With LDA, we obtain for HfPSe in No. 71 an enthalpy of formation of -1.22 eV atom⁻¹.

With PBEsol, we obtain for KNaAu2Se2 in Amm2 an enthalpy of formation of -0.60 eV atom⁻¹.

Calculations on D019 AlLa3 with LDA (remark: doubtful: it includes the strain energy of another functional's geometry) yield an enthalpy of formation of -0.19 eV atom⁻¹.

Calculations on Li2SrO2 in No. 141 with r2SCAN yield an enthalpy of formation of -2.19 eV atom⁻¹.

Calculations on Zr4Fe2Pt2Bi3Sb in C2 with HSE06 yield an enthalpy of formation of -0.52 eV atom⁻¹.

With optB86b-vdW, we obtain for RhPdAg4 in Pmmm (remark: doubtful: it includes the strain energy of another functional's geometry) an enthalpy of formation of 0.11 eV atom⁻¹.

With rev-vdW-DF2, we obtain for Bi2PbS4 in No. 166 an enthalpy of formation of -0.56 eV atom⁻¹.

Calculations on SnHf2N in No. 166 with rSCAN (remark: doubtful: it includes the strain energy of another functional's geometry) yield an enthalpy of formation of -1.09 eV atom⁻¹.

With mBEEF, we obtain for Ba2GaTaO6 in Fm-3m an enthalpy of formation of -2.97 eV atom⁻¹.

With HSE06, we obtain for HgNaKF6 in No. 149 an enthalpy of formation of -1.65 eV atom⁻¹.

Calculations on BiZn3Ca3Sb2H3 in No. 146 with PBEsol yield an enthalpy of formation of -0.52 eV atom⁻¹.

Calculations on Al2In2PAs3 in No. 156 with SOGGA yield an enthalpy of formation of -0.24 eV atom⁻¹.

With vdW-DF2, we obtain for FeB in Cmcm an enthalpy of formation of -0.19 eV atom⁻¹. Experimentally, FeB (Pnma) has a formation enthalpy of -17 kcal/mol (298 K).

Calculations on PtRu3Zr2Si3 in No. 38 with r2SCAN yield an enthalpy of formation of -0.84 eV atom⁻¹.

Calculations on HfZr5N6 in P4/mmm with LDA yield an enthalpy of formation of -2.20 eV atom⁻¹.

Calculations on PdRhV6 in No. 200 with SevenNet-0 (machine-learned potential) yield an enthalpy of formation of -0.24 eV atom⁻¹.